compound, system, method, remark, result
amorphous oxide of In and Zn in the atomic ratio 1:3, "O atom (neighbours Zn at 1.94 Å (which has 4 O), Zn at 2.02 Å (5 O), Zn at 2.03 Å (4 O), Zn at 2.07 Å (4 O)), defect-free, quenched sample 2, 1 eV broadening, energy scale calibrated to ZnO's measured peak", LAK with a full core hole on r2SCAN geometries, such values missed their lab check; a learned potential made the glass, onset of the O K-edge absorption (where the cross-section reaches 0.25 Mb) 532.05 eV; centroid of the O K-edge absorption (over 528 to 548 eV) 538.53 eV; peak energy of the O K-edge absorption (1st of 3 peaks) 533.9 eV; peak energy of the O K-edge absorption (2nd of 3 peaks) 542.3 eV; peak energy of the O K-edge absorption (3rd of 3 peaks) 546.9 eV
amorphous In-Ga oxide (In:Ga = 3:1), "O atom (neighbours In at 2.09 Å (which has 5 O), In at 2.15 Å (6 O), Ga at 2.16 Å (5 O), In at 2.38 Å (6 O)), defect-free, quenched sample 4, 1 eV broadening, energy scale calibrated to ZnO's measured peak", r2SCAN with a full core hole, such values missed their lab check; a learned potential made the glass, onset of the O K-edge absorption (where the cross-section reaches 0.25 Mb) 531.43 eV; centroid of the O K-edge absorption (over 528 to 548 eV) 538.20 eV; peak energy of the O K-edge absorption (1st of 2 peaks) 533.1 eV; peak energy of the O K-edge absorption (2nd of 2 peaks) 538.6 eV